Q: What does ωB97M-V//r2SCAN+rVV10 give for SiH3(NiPr2) adsorbed on Si(100)-(2×1), with one H on each dimer atom (coverage 0.85 per nm², intact) (remark: not checked against measurements)?
A: The electronic adsorption energy ΔE_ads, exothermic negative is -0.57 eV.

Q: What does optB88-vdW//rev-vdW-DF2 give for the elementary step CH3C(CH2)NCHC* + * → CH3C(CH)NCHC* + H* on CoSi2(111) with Si termination (remark: not checked against measurements)?
A: The energy change of the surface reaction, each species adsorbed on its own is -0.42 eV.